ilmenite ferrous titanate; r²SCAN, under hydrostatic pressure; compression modulus: 201 GPa [experiment: bulk modulus 177 GPa (ilmenite, single crystal, isothermal, K' assumed 4, diamond anvil cell XRD)]
MgAgAs-type ErPdSb; SCAN; compression modulus: 107 GPa
perovskite samarium scandate; optB88-vdW; compression modulus: 170 GPa
beryllium carbide (Be2C) (space group Fm-3m, #225); optB86b-vdW; compression modulus: 203 GPa